rev-vdW-DF2//r²SCAN+rVV10 predicts that the reaction O-H* + Mo(NtBu)2(NMe2)2 → O-Mo(NtBu)2(NMe2)* + HNMe2 (Mo(NtBu)2(NMe2)2 = bis(tert-butylimido)bis(dimethylamido)molybdenum) at a full inhibitor layer of (dimethylamino)trimethylsilane (bound by SiMe3(NMe2) + H* → SiC3H9* + C2H7N; 2.7 per nm²) on amorphous Al2O3 with 7.2×10¹⁴ OH/cm² (A = 1.11 nm² per cell) (remark: not checked against measurements; one patch of a glass that a learned potential made; the slab has a lower form) has a transition-state energy relative to the separated reactants of 2.19 eV, a transition-state energy difference between the inhibited and uninhibited surfaces (inhibited − uninhibited, each at its best site) of 3.08 eV, a reaction energy to the adsorbed products, relative to the separated reactants of 1.66 eV and a reaction energy including product desorption, relative to the separated reactants of 1.00 eV. optB88-vdW//r²SCAN+rVV10 gives the reaction Hf(NMe2)4 → Hf(NMe2)3* + NMe2* (Hf(NMe2)4 = tetrakis(dimethylamido)hafnium) at a full inhibitor layer of methoxytrimethylsilane (bound by SiMe3(OMe) → SiC4H11O* + ½ H2; 2.5 per nm²), less one molecule per cell, on bare Ru(0001) (1.57 nm² cell) (remark: not checked against measurements; from a constrained structure, not a true saddle) a transition-state energy relative to the separated reactants of -0.76 eV, an E_TS − E_IS, with the adsorbed state as initial state (IS) of 0.37 eV and a transition-state energy difference between the inhibited and uninhibited surfaces (inhibited − uninhibited, each at its best site) of 1.80 eV. rev-vdW-DF2//r²SCAN+rVV10 gives the reaction O-H* + TiCl4 → O-TiCl3* + HCl at a full inhibitor layer of bis(dimethylamino)dimethylsilane (bound by SiMe2(NMe2)2 + H* → SiC4H12N* + C2H7N; 2.1 per nm²) on amorphous SiO2 with 4.1×10¹⁴ OH/cm² (A = 1.45 nm² per cell) (remark: not checked against measurements; one patch of a glass that a learned potential made; the slab has a lower form) a transition-state energy relative to the separated reactants of 0.15 eV, an E_TS − E_IS, with the adsorbed state as initial state (IS) of 0.54 eV, a reaction energy to the adsorbed products, relative to the separated reactants of -0.07 eV and a reaction energy including product desorption, relative to the separated reactants of 0.00 eV. optB88-vdW//r²SCAN+rVV10 gives the reaction Hf(NMe2)4 → Hf(NMe2)3* + NMe2* (Hf(NMe2)4 = tetrakis(dimethylamido)hafnium) at a full inhibitor layer of butanal (bound by butanal → C4H7O* + ½ H2; 4.0 per nm²) on bare W(110) (1.48 nm² cell) (remark: not checked against measurements; a higher saddle may lie on the way; the inhibitors move aside, over an unknown barrier) a transition-state energy relative to the separated reactants of 2.58 eV, an E_TS − E_IS, with the adsorbed state as initial state (IS) of 3.49 eV and a transition-state energy difference between the inhibited and uninhibited surfaces (inhibited − uninhibited, each at its best site) of 5.54 eV. RPBE//r²SCAN+rVV10 predicts that the reaction Si(OH)(OtBu)3 → Si(OtBu)3* + OH* (Si(OH)(OtBu)3 = tris(tert-butoxy)(hydroxy)silane) on clean (110) surface of molybdenum (A = 1.12 nm² per cell) (remark: r2SCAN+rVV10 missed its lab check on barriers; crowded by its periodic images) has a transition-state energy relative to the separated reactants of 1.40 eV. HSE06-D3(BJ)//r²SCAN+rVV10 gives the reaction Mo(C6H6)2 → Mo(C6H6)* + C6H6 on amorphous Si3N4 with surface densities of 4.3 NH2 and 4.3 NH per nm² (A = 1.16 nm² per cell) (remark: r2SCAN+rVV10 missed its lab check on barriers; a lower path may exist; a structure isn't fully relaxed; its edge-sharing tetrahedra may be unusually reactive; one patch of a glass that a learned potential made; the saddle may be that of another motion; the slab has a lower form) a transition-state energy relative to the separated reactants of 1.08 eV. rev-vdW-DF2//r²SCAN+rVV10 gives the reaction RuCp2 → C10H9Ru* + H* (by C-H scission, on the surface's metal atoms; RuCp2 = bis(cyclopentadienyl)ruthenium) at a full inhibitor layer of 3-hexyne (bound by hexyne → C6H9* + ½ H2; 2.8 per nm²), less one molecule per cell, on bare TiN(100) slab (A = 1.78 nm² per cell) (remark: not checked against measurements) a transition-state energy relative to the separated reactants of 1.00 eV, an E_TS − E_IS, with the adsorbed state as initial state (IS) of 1.78 eV, a transition-state energy difference between the inhibited and uninhibited surfaces (inhibited − uninhibited, each at its best site) of 0.17 eV and a reaction energy to the adsorbed products, relative to the separated reactants of 0.42 eV. ωB97M-V//r²SCAN+rVV10 gives the reaction O-H* + Ru(tmm)(CO)3 → O-Ru(CO)3(tmm·H)* (Ru(tmm)(CO)3 = tricarbonyl(trimethylenemethane)ruthenium) at a full inhibitor layer of aniline (bound by aniline + OH* → C6H6N* + H2O; 4.2 per nm²) on amorphous HfO2 with 6.7 OH per nm² (1.19 nm² cell) (remark: not checked against measurements; from a constrained structure, not a true saddle; one patch of a glass that a learned potential made) a transition-state energy relative to the separated reactants of 4.25 eV, an E_TS − E_IS, with the adsorbed state as initial state (IS) of 4.78 eV and a transition-state energy difference between the inhibited and uninhibited surfaces (inhibited − uninhibited, each at its best site) of 3.69 eV. r²SCAN+rVV10 gives the reaction Si-O + H2O → Si-OH + H-O of one molecule with one Si-O bond in glassy SiO_x at x = 1.5 (Si44O66 structural model) (a single typical 1.63 Å bond between the attacked Si (bound to 4 O) and the leaving O (bound to 2 Si, bond angle 156°)) (remark: barely checked against measurements; the glass is a bond-switching model; probably about 0.2 eV too low, to judge by coupled cluster on molecules) an E_TS (vs. free gas + empty glass) of 1.30 eV and an activation barrier ΔE‡ referenced to the molecule's most stable precursor state at the bond of 1.77 eV.